Simulation summary

Calculations on orthorhombic InZn2Sr3 (Cmmm) with r2SCAN yield a ⟨q_Bader⟩(Sr) of 1.25 e, a ⟨q_Bader⟩(Zn) of -1.19 e and a ⟨q_Bader⟩(In) of -1.39 e.

With r2SCAN+rVV10, we obtain for Cr2PaSe6 (C2/m) a ⟨q_Bader⟩(Cr) of 1.21 e, a ⟨q_Bader⟩(Pa) of 2.13 e and a ⟨q_Bader⟩(Se) of -0.76 e.

With r2SCAN, we obtain for orthorhombic Co6MgAs3P (Amm2) a ⟨q_Bader⟩(Mg) of 1.67 e, a ⟨q_Bader⟩(Co) of 0.11 e, a ⟨q_Bader⟩(As) of -0.55 e and a ⟨q_Bader⟩(P) of -0.69 e.

With r2SCAN, we obtain for hexagonal AuNiSe2 (P63/mmc) a ⟨q_Bader⟩(Ni) of 0.59 e, a ⟨q_Bader⟩(Au) of 0.03 e and a ⟨q_Bader⟩(Se) of -0.31 e.

Calculations on HgHfS2 (P3m1) with r2SCAN+rVV10 yield a ⟨q_Bader⟩(Hg) of 0.05 e, a ⟨q_Bader⟩(Hf) of 2.21 e and a ⟨q_Bader⟩(S) of -1.13 e.

Calculations on tetragonal MnCoTe2 (P-4m2) with r2SCAN+rVV10 yield a ⟨q_Bader⟩(Co) of 0.28 e, a ⟨q_Bader⟩(Mn) of 0.81 e and a ⟨q_Bader⟩(Te) of -0.54 e.

With r2SCAN, we obtain for orthorhombic AuCu2Pd2Mn (Pmc21) a ⟨q_Bader⟩(Mn) of 0.91 e, a ⟨q_Bader⟩(Pd) of -0.35 e, a ⟨q_Bader⟩(Cu) of 0.21 e and a ⟨q_Bader⟩(Au) of -0.62 e.

With r2SCAN+U, we obtain for monoclinic BaCuO2 (barium cuprate) (C2/m) a ⟨q_Bader⟩(Ba) of 1.61 e, a ⟨q_Bader⟩(Cu) of 0.75 e and a ⟨q_Bader⟩(O) of -1.18 e.

With r2SCAN, we obtain for tetragonal Ni2ScLa2 (P4/mbm) a ⟨q_Bader⟩(La) of 0.99 e, a ⟨q_Bader⟩(Sc) of 0.77 e and a ⟨q_Bader⟩(Ni) of -1.38 e.

Calculations on rhombohedral Zn3Mg3Y2 (R3m) with r2SCAN yield a ⟨q_Bader⟩(Y) of 1.35 e, a ⟨q_Bader⟩(Mg) of 1.08 e and a ⟨q_Bader⟩(Zn) of -1.98 e.

Calculations on K2NaSbF6 (P21/c) with r2SCAN yield a ⟨q_Bader⟩(K) of 0.90 e, a ⟨q_Bader⟩(Na) of 0.90 e, a ⟨q_Bader⟩(Sb) of 2.23 e and a ⟨q_Bader⟩(F) of -0.82 e.

Calculations on Y4Ir (I4/m) with r2SCAN yield a ⟨q_Bader⟩(Y) of 0.75 e and a ⟨q_Bader⟩(Ir) of -3.01 e.

With r2SCAN+U, we obtain for cubic AlFeCa3Si3O12 (Ia-3) a ⟨q_Bader⟩(Ca) of 1.61 e, a ⟨q_Bader⟩(Fe) of 2.00 e, a ⟨q_Bader⟩(Al) of 2.61 e, a ⟨q_Bader⟩(Si) of 3.30 e and a ⟨q_Bader⟩(O) of -1.61 e.

With r2SCAN, we obtain for BaPd3F9 (C2221) a ⟨q_Bader⟩(Ba) of 1.77 e, a ⟨q_Bader⟩(Pd) of 1.34 e and a ⟨q_Bader⟩(F) of -0.64 e.

With r2SCAN+rVV10, we obtain for triclinic C20H13N3S (P-1) a ⟨q_Bader⟩(C) of 0.14 e, a ⟨q_Bader⟩(H) of 0.07 e, a ⟨q_Bader⟩(N) of -1.29 e and a ⟨q_Bader⟩(S) of 0.18 e.

With r2SCAN+rVV10, we obtain for tetragonal C10H6Cl6CoN2 (P-4b2) a ⟨q_Bader⟩(Co) of 1.27 e, a ⟨q_Bader⟩(C) of 0.27 e, a ⟨q_Bader⟩(N) of -1.32 e, a ⟨q_Bader⟩(H) of 0.14 e and a ⟨q_Bader⟩(Cl) of -0.36 e.